Calculated properties

## Ba2Zn3Al5 in Ibam
r²SCAN results
zz component of the Ba electric-field-gradient tensor in its principal axis system: 3.58 ×10²¹ V/m²
EFG asymmetry parameter η at the Ba site: 0.03
magnitude of the Ba quadrupole coupling constant: 20.4 MHz
highest zero-field quadrupole resonance frequency of the Ba nuclei: 10.2 MHz

## Ba2PbB2S6 in C2/m
r2SCAN+rVV10 results
zz component of the Ba electric-field-gradient tensor in its principal axis system: 4.69 ×10²¹ V/m²
EFG asymmetry parameter η at the Ba site: 0.01
magnitude of the Ba quadrupole coupling constant: 26.8 MHz
highest zero-field quadrupole resonance frequency of the Ba nuclei: 13.4 MHz
zz component of the Pb electric-field-gradient tensor in its principal axis system: 27.5 ×10²¹ V/m²
EFG asymmetry parameter η at the Pb site: 0.39

## YNiB4 in Cmmm
r²SCAN results
zz component of the Y electric-field-gradient tensor in its principal axis system: 0.07 ×10²¹ V/m²
EFG asymmetry parameter η at the Y site: 0.34
zz component of the Ni electric-field-gradient tensor in its principal axis system: 2.88 ×10²¹ V/m²
EFG asymmetry parameter η at the Ni site: 0.37
magnitude of the Ni quadrupole coupling constant: 11.3 MHz
highest zero-field quadrupole resonance frequency of the Ni nuclei: 5.77 MHz

## LaCoGe3 in I4mm
r²SCAN results
zz component of the La electric-field-gradient tensor in its principal axis system: 0.84 ×10²¹ V/m²
EFG asymmetry parameter η at the La site: 0.00
magnitude of the La quadrupole coupling constant: 4.19 MHz
highest zero-field quadrupole resonance frequency of the La nuclei: 0.898 MHz
zz component of the Co electric-field-gradient tensor in its principal axis system: -2.98 ×10²¹ V/m²
EFG asymmetry parameter η at the Co site: 0.00

## BeFeGe2O6 in C2/c
r2SCAN+U results
zz component of the Be electric-field-gradient tensor in its principal axis system: -0.25 ×10²¹ V/m²
EFG asymmetry parameter η at the Be site: 0.79
magnitude of the Be quadrupole coupling constant: 0.323 MHz
highest zero-field quadrupole resonance frequency of the Be nuclei: 0.177 MHz
zz component of the Fe electric-field-gradient tensor in its principal axis system: -13.4 ×10²¹ V/m²
EFG asymmetry parameter η at the Fe site: 0.93

## Mg3Ni4As4 in Immm
r²SCAN results
zz component of the Ni electric-field-gradient tensor in its principal axis system: 3.59 ×10²¹ V/m²
EFG asymmetry parameter η at the Ni site: 0.59
magnitude of the Ni quadrupole coupling constant: 14.1 MHz
highest zero-field quadrupole resonance frequency of the Ni nuclei: 7.44 MHz

## Fe5ZnAl2 in I4/mmm
r²SCAN results
zz component of the Zn electric-field-gradient tensor in its principal axis system: -2.68 ×10²¹ V/m²
EFG asymmetry parameter η at the Zn site: 0.00
magnitude of the Zn quadrupole coupling constant: 7.90 MHz
highest zero-field quadrupole resonance frequency of the Zn nuclei: 2.37 MHz
zz component of the Al electric-field-gradient tensor in its principal axis system: -0.89 ×10²¹ V/m²
EFG asymmetry parameter η at the Al site: 0.28

## SrScRh2 in P4/mmm
r²SCAN results
zz component of the Sr electric-field-gradient tensor in its principal axis system: -7.24 ×10²¹ V/m²
EFG asymmetry parameter η at the Sr site: 0.00
magnitude of the Sr quadrupole coupling constant: 53.4 MHz
highest zero-field quadrupole resonance frequency of the Sr nuclei: 8.90 MHz
zz component of the Sc electric-field-gradient tensor in its principal axis system: 1.04 ×10²¹ V/m²
EFG asymmetry parameter η at the Sc site: 0.00

## CaYAgTe3 in C2/m
r2SCAN+rVV10 results
zz component of the Ag electric-field-gradient tensor in its principal axis system: 2.75 ×10²¹ V/m²
EFG asymmetry parameter η at the Ag site: 0.83
zz component of the Ca electric-field-gradient tensor in its principal axis system: -1.31 ×10²¹ V/m²
EFG asymmetry parameter η at the Ca site: 0.39
magnitude of the Ca quadrupole coupling constant: 1.30 MHz
highest zero-field quadrupole resonance frequency of the Ca nuclei: 0.274 MHz

## CsSrPuBr6 in P-31c
r2SCAN+U results
zz component of the Cs electric-field-gradient tensor in its principal axis system: -1.14 ×10²¹ V/m²
EFG asymmetry parameter η at the Cs site: 0.41
magnitude of the Cs quadrupole coupling constant: 0.095 MHz
highest zero-field quadrupole resonance frequency of the Cs nuclei: 0.020 MHz
zz component of the Sr electric-field-gradient tensor in its principal axis system: 1.03 ×10²¹ V/m²
EFG asymmetry parameter η at the Sr site: 0.38

## Gd3PdAl3Ge2 in P-62m
r²SCAN results
zz component of the Ge electric-field-gradient tensor in its principal axis system: -11.5 ×10²¹ V/m²
EFG asymmetry parameter η at the Ge site: 0.02
magnitude of the Ge quadrupole coupling constant: 54.3 MHz
highest zero-field quadrupole resonance frequency of the Ge nuclei: 9.05 MHz

## Sr2Ir3InGa4 in P-4m2
r²SCAN results
zz component of the Sr electric-field-gradient tensor in its principal axis system: 3.19 ×10²¹ V/m²
EFG asymmetry parameter η at the Sr site: 0.59
magnitude of the Sr quadrupole coupling constant: 23.5 MHz
highest zero-field quadrupole resonance frequency of the Sr nuclei: 3.81 MHz
zz component of the In electric-field-gradient tensor in its principal axis system: 1.86 ×10²¹ V/m²
EFG asymmetry parameter η at the In site: 0.00

## RbK3Au2Bi2 in Pm
r2SCAN+rVV10 results
zz component of the Rb electric-field-gradient tensor in its principal axis system: -2.08 ×10²¹ V/m²
EFG asymmetry parameter η at the Rb site: 0.25
magnitude of the Rb quadrupole coupling constant: 6.71 MHz
highest zero-field quadrupole resonance frequency of the Rb nuclei: 3.39 MHz

## Ag2AlF5 in Cmcm
r²SCAN results
zz component of the Ag electric-field-gradient tensor in its principal axis system: 7.11 ×10²¹ V/m²
EFG asymmetry parameter η at the Ag site: 0.72
zz component of the Al electric-field-gradient tensor in its principal axis system: 1.83 ×10²¹ V/m²
EFG asymmetry parameter η at the Al site: 0.35
magnitude of the Al quadrupole coupling constant: 6.50 MHz
highest zero-field quadrupole resonance frequency of the Al nuclei: 1.90 MHz

## Y3Rh2Ga3 in Cmcm
r²SCAN results
zz component of the Rh electric-field-gradient tensor in its principal axis system: -6.49 ×10²¹ V/m²
EFG asymmetry parameter η at the Rh site: 0.07

## CuVS2 in P63/mmc
r²SCAN results
zz component of the Cu electric-field-gradient tensor in its principal axis system: -9.38 ×10²¹ V/m²
EFG asymmetry parameter η at the Cu site: 0.01
magnitude of the Cu quadrupole coupling constant: 49.9 MHz
highest zero-field quadrupole resonance frequency of the Cu nuclei: 25.0 MHz
zz component of the V electric-field-gradient tensor in its principal axis system: -3.74 ×10²¹ V/m²
EFG asymmetry parameter η at the V site: 0.77

## La12InGa5 in Immm
r²SCAN results
zz component of the In electric-field-gradient tensor in its principal axis system: 4.54 ×10²¹ V/m²
EFG asymmetry parameter η at the In site: 0.24
magnitude of the In quadrupole coupling constant: 84.8 MHz
highest zero-field quadrupole resonance frequency of the In nuclei: 14.1 MHz

## NaSrInI4 in Imma
r2SCAN+rVV10 results
zz component of the Na electric-field-gradient tensor in its principal axis system: 0.53 ×10²¹ V/m²
EFG asymmetry parameter η at the Na site: 0.95
magnitude of the Na quadrupole coupling constant: 1.34 MHz
highest zero-field quadrupole resonance frequency of the Na nuclei: 0.763 MHz
zz component of the Sr electric-field-gradient tensor in its principal axis system: 4.09 ×10²¹ V/m²
EFG asymmetry parameter η at the Sr site: 0.55

## CsRbAgCl4 in Cmcm
r2SCAN+rVV10 results
zz component of the Cs electric-field-gradient tensor in its principal axis system: -0.21 ×10²¹ V/m²
EFG asymmetry parameter η at the Cs site: 0.04
magnitude of the Cs quadrupole coupling constant: 0.017 MHz
highest zero-field quadrupole resonance frequency of the Cs nuclei: 0.004 MHz
zz component of the Rb electric-field-gradient tensor in its principal axis system: -0.45 ×10²¹ V/m²
EFG asymmetry parameter η at the Rb site: 0.04

## Tl2BaTe2 in R-3m
r2SCAN+rVV10 results
zz component of the Tl electric-field-gradient tensor in its principal axis system: 0.44 ×10²¹ V/m²
EFG asymmetry parameter η at the Tl site: 0.00
zz component of the Ba electric-field-gradient tensor in its principal axis system: -0.125 ×10²¹ V/m²
EFG asymmetry parameter η at the Ba site: 0.00
magnitude of the Ba quadrupole coupling constant: 0.713 MHz
highest zero-field quadrupole resonance frequency of the Ba nuclei: 0.357 MHz

## Sc2Pt2Ga3Ge in Cm
r²SCAN results
zz component of the Ge electric-field-gradient tensor in its principal axis system: 3.06 ×10²¹ V/m²
EFG asymmetry parameter η at the Ge site: 0.98
magnitude of the Ge quadrupole coupling constant: 14.5 MHz
highest zero-field quadrupole resonance frequency of the Ge nuclei: 2.22 MHz

## CaPtZnSi2 in I-4m2
r²SCAN results
zz component of the Ca electric-field-gradient tensor in its principal axis system: 0.06 ×10²¹ V/m²
EFG asymmetry parameter η at the Ca site: 0.00
magnitude of the Ca quadrupole coupling constant: 0.064 MHz
highest zero-field quadrupole resonance frequency of the Ca nuclei: 0.014 MHz
zz component of the Zn electric-field-gradient tensor in its principal axis system: -1.39 ×10²¹ V/m²
EFG asymmetry parameter η at the Zn site: 0.00

## Y4Pt3Sn in Pmm2
r²SCAN results
zz component of the Sn electric-field-gradient tensor in its principal axis system: 3.86 ×10²¹ V/m²
EFG asymmetry parameter η at the Sn site: 0.65

## Sr4IrGa in C2/c
r²SCAN results
zz component of the Ga electric-field-gradient tensor in its principal axis system: 4.04 ×10²¹ V/m²
EFG asymmetry parameter η at the Ga site: 0.34
magnitude of the Ga quadrupole coupling constant: 16.7 MHz
highest zero-field quadrupole resonance frequency of the Ga nuclei: 8.51 MHz